First-principles data

## electron-impact ion-pair formation from gas-phase CH2 giving CH⁺ and H⁻
B2GP-PLYP-D3(BJ)//ωB97X-D3(BJ) results
remark: not checked against measurements
thermochemical threshold energy at 0 K: 14.59 eV

## dissociative electron ionisation of an isolated GeH2F2 molecule into GeH2F⁺, atomic fluorine and 2 outgoing electrons
ωB97M-V//ωB97X-D3(BJ) results
remark: not checked against measurements
thermochemical threshold energy at 0 K: 13.69 eV

## appearance of Br⁺ from gaseous GeClBr under electron impact (co-products: GeCl + 2 e⁻)
PBE0-D3(BJ)//ωB97X-D3(BJ) results
remark: not checked against measurements
thermochemical threshold energy at 0 K: 15.25 eV

## gas-phase dissociative ionization e⁻ + MoCl(NMe2) → MoCl + NMe2⁺ + 2 e⁻
B2GP-PLYP-D3(BJ)//ωB97X-D3(BJ) results
remark: not checked against measurements; a ground state's spin is unsure; the ion is taken intact, though it has a lower isomer
thermochemical threshold energy at 0 K: 11.96 eV